Zr2VCo2Cu (P2_1/m) / HSE06 / computed band gap 0.00 eV
Rb3MnO4 (I-42m), at 2 GPa / mBEEF / maximum local spin moment 1.674 μ_B
In2Ge (Fm-3m) / PET-MAD-S 1.6 (machine-learned potential) / lowest optical-branch frequency at the BZ center (negative for an imaginary mode) 98.40 cm-1
ZrPtSn2S8 (C2/m) / LDA / harmonic mean of the directional hole effective masses 0.888 m_e
Fe2CoMn3 (P2/m), biaxial ε∥ = -1.5%, (010) plane / vdW-DF2 / net spin moment 0.00 Bohr magnetons per atom
Y2Pt4ZnAl3 (P-4m2) / SevenNet-0 (machine-learned potential) / volume per atom 18.6 Å^3/atom
VCu3 (P4/mmm) / PBEsol / volume per atom 11.7 Å^3/atom
Ba2SrInO (P4/mmm) / HSE06 / lowest optical-branch frequency at the BZ center (negative for an imaginary mode) 53.16 cm-1
Pd3NiZn2 (P4/mmm) / MS0 / net spin moment 0.17 Bohr magnetons per atom
FeIrPdGa (F-43m) / HSE12s / mean density of states in a window of roughly ±0.2 eV centred on EF 0.469 states/eV per atom / electron spin polarization in an energy window around EF -35.24 % / maximum local spin moment 3.846 μ_B
CsAgF6 (R-3) / HSE06 / volume per atom 19.2 Å^3/atom
CS2 (carbon bisulfide) (P4_2/mnm), 2 GPa / LDA / lowest optical-branch frequency at the BZ center (negative for an imaginary mode) 82.60 cm-1
IrIn4 (Im-3m), at the lattice parameters of FeIn4 / MS-B86bl / mean density of states in a window of roughly ±0.2 eV centred on EF 0.741 states/eV per atom
Ru2Co2Ag (I4mm) / PBEsol+DMFT / max. long-lived d moment (PM state) 0.502 μ_B / largest instantaneous d-electron local moment 1.589 μ_B / quasiparticle mass renormalisation 1.609
TlSnBi (I4mm) / MACE-MPA-0 (machine-learned potential) / volume per atom 31.5 Å^3/atom
CoFe5 (Amm2) / HSE06 / net spin moment 2.62 Bohr magnetons per atom